First-principles data

Q: What does PBEsol on HSE06 geometries give for a palladium-for-magnesium substitution in magnesium oxide (charge +1, spin 1/2, about D4h symmetry, nucleus: Mg with 6 O at 2.05 to 2.11 Å, 4.26 Å from the atom with the most spin, mean of 2 alike)?
A: The quadrupole coupling eQVzz/h of ²⁵Mg is -2.18 MHz and the net spin on the atom (in its Voronoi cell) is 0.011 electrons.